Calculated properties

optB88-vdW run on YLuAg2Te4 (No. 164), superlattice, 1/1 stacking finished: conduction-band effective mass = 0.54 m₀
HSEsol run on MgAs2 (No. 98) finished: conduction-band effective mass = 0.15 m₀
HSE06 hybrid DFT run on rhombohedral potassium metaniobate finished: conduction-band effective mass = 0.82 m₀
mTASK run on Ge2SeTe (Pm) (remark: doubtful) finished: conduction-band effective mass = 0.22 m₀
DFT (PBEsol) run on NaRhSe2 (No. 166) finished: conduction-band effective mass = 0.25 m₀
optB88-vdW run on Lu2H2ClI3 (P3m1) (remark: doubtful) finished: conduction-band effective mass = 0.80 m₀
rSCAN run on LiAuS (No. 63) finished: conduction-band effective mass = 0.50 m₀
HLE17 run on Zn4SeTe3 (R3m) finished: conduction-band effective mass = 0.17 m₀
r2SCAN meta-GGA run on Cu2InGaO4 (No. 166), superlattice, 1/1 stacking finished: conduction-band effective mass = 0.48 m₀
DFT-LDA run on LuScH2Br4 (P-6m2), 1 + 1 superlattice (remark: doubtful) finished: conduction-band effective mass = 2.07 m₀
DFT (PBEsol) run on RbK2Cu3P2 (No. 166) (remark: doubtful) finished: conduction-band effective mass = 0.39 m₀
mTASK run on Al2SeSBrCl (No. 6), superlattice, 2/2 stacking (remark: doubtful) finished: conduction-band effective mass = 0.47 m₀